Computed values

Task: estimate the ωB97M-V//ωB97X-D3(BJ) result for gaseous Cu(OMe)2⁺ (cation of: dimethoxocopper) (remark: a ground state's spin is unsure).
Answer: ground-state spin multiplicity 3

Task: estimate the ωB97M-V//ωB97X-D3(BJ) result for the gas-phase ion-pair formation e⁻ + VMe3 → VMe2⁺ (rearranged) + CH3⁻ + e⁻ (remark: not checked against measurements).
Answer: thermochemical threshold energy at 0 K 8.69 eV

Q: What does r2SCAN+rVV10 give for the reaction Y-O + H2O → Y-OH + H-O of one molecule with one Y-O bond in a-Y$_{2}$O$_{3}$ (at one 2.27 Å bond picked for a low product and as typical, with the attacked Y bonded to 7 O, and the leaving O to 4 Y at angles of 93°, 123° and 133° to the bond) (remark: not checked against measurements; a learned potential made the glass; other bonds change too; the search is unsure in glasses with a metal)?
A: The energy of the molecule beside the bond before it reacts (relative to the free gas and the empty glass) is 0.38 eV.

Q: What does HSE06 hybrid DFT give for substitutional Ni (NiGe) in diamond-cubic Ge in #227 (with the pure elements as reservoirs) (remark: an unsure finite-size correction; a hybrid suits this metal reservoir poorly; not checked against measurements)?
A: The formation energy with Fermi level in mid gap is 1.27 eV, the most stable charge with Fermi level in mid gap is -1 e, the formation energy with Fermi level at valence band top (charge 0) is 1.52 eV, the formation energy with Fermi level at valence band top (charge -1) is 1.66 eV and the formation energy with Fermi level at valence band top (charge -2) is 2.36 eV.

Q: What does LDA on r2SCAN+rVV10 geometries give for a free-standing (11-20) film of 6 cation layers cut from α (corundum, R-3c) Al2O3 (indexed on a 4.8 × 4.8 × 13.0 Å cell, with 2 HCl taken up on each face per 36 Å² cell) (remark: not checked against measurements; sensitive to the arrangement of H)?
A: The magnitude of the difference between its faces' vacuum levels is 0.01 eV.

Q: What does r2SCAN+rVV10//rev-vdW-DF2 give for the cyclic adsorbate cyclo[CH$_{2}$CH$_{2}$CH$_{2}$CH$_{2}$CHCH] on a Ru(10$\bar{1}$1) slab (remark: the same calculation in rev-vdW-DF2 missed its lab check)?
A: The adsorption energy (negative if bound) is -2.01 eV and the formation energy (against CH4(g) and H2(g)) is 3.91 eV.

Task: estimate the LAK on r2SCAN geometries result for an O atom (bonded to 2 In and 2 Ga at 1.96 to 2.26 Å) in amorphous In-Ga oxide (In:Ga = 1:2) (defect-free, quenched sample 1) (remark: such values missed their lab check; a learned potential made the glass).
Answer: quadrupole coupling C_Q of ¹⁷O 1.16 MHz

Task: estimate the rev-vdW-DF2 result for a parallel bilayer of SnSe2 on GaSe in AbbA AbC stacking (sites lettered from the bottom, anions in capitals, strained to a common lattice) (remark: not checked against measurements; sensitive to the choice of valence shells).
Answer: energy relative to AbbA BcA stacking 74.49 meV per unit cell and interlayer spacing between the facing atomic planes 3.803 Å

Task: estimate the PBEsol (partly with r2SCAN force constants) + T-matrix and Boltzmann transport result for substitutional Fe (FeC) in C in #227 (neutral) (remark: the same calculation in r2SCAN missed its lab check; from a small supercell, whose images affect the defect strongly).
Answer: threshold defect concentration (lowering the lattice thermal conductivity at 300 K by 10%) 1.6e+18 cm⁻³ and threshold defect concentration (lowering the lattice thermal conductivity at 300 K by 50%) 2.6e+19 cm⁻³

Q: What does binary-encounter-Bethe (BEB) theory on Hartree-Fock orbitals with an ωB97M-V threshold give for gaseous BF2Br (name: bromodifluoroborane) (remark: not checked against measurements)?
A: The total electron-impact ionization cross section at 100 eV is 6.62 Å², the total electron-impact ionization cross section at 200 eV is 5.57 Å², the total electron-impact ionization cross section at 500 eV is 3.46 Å² and the total electron-impact ionization cross section at 1000 eV is 2.15 Å².

Q: What does HISS give for Ag replacing Hf (AgHf) in monoclinic HfO$_{2}$ (net spin 1 μB at charge 0 and 0 μB at charge -1) (remark: one charge is never the lowest (negative U); the host also self-traps holes; such values missed their lab check)?
A: The vertical emission energy if radiative (hole capture at charge -1) is 0.22 eV and the vertical photoionization energy (hole release from charge 0) is 3.21 eV.

Task: estimate the HSE06 on r2SCAN+rVV10 geometries result for rock salt GaN with Zn on 4.17% of the cation sites and Ti on 4.17% of the cation sites (stress-free, one quasi-random Ga44Zn2Ti2N48 cell) (remark: the same calculation in r2SCAN+rVV10 missed its lab check).
Answer: energy relative to the wurtzite phase 876.6 meV per formula unit